First-principles data

| Crystal | Case | Theory | Remark | Result |
|---|---|---|---|---|
| alpha-phase Al2O3 with a clean exposed (0001) plane | ordered monolayer of the amine C4H11N (R-NH2 → RNH2*, R = butyl), coverage 2.56 molecules nm⁻², 1 per surface cell | rev-vdW-DF2 | this kind of calculation missed its lab check; such tilts were far too large | chain tilt angle from the surface normal 84 deg |
| a-InGaZnO (In:Ga:Zn = 1:2:1) | O vacancy (charge +1; the missing O was bonded to 1 In, 1 Ga and 1 Zn; nearest metals Ga at 1.9 Å, Zn at 2.3 Å, In at 2.5 Å, Ga at 3.2 Å and Zn at 3.2 Å) | HSE06 | not checked against measurements; a learned potential made the glass | energy relative to the average of the states with one more and one fewer electron (positive means this form is never stable) 0.58 eV |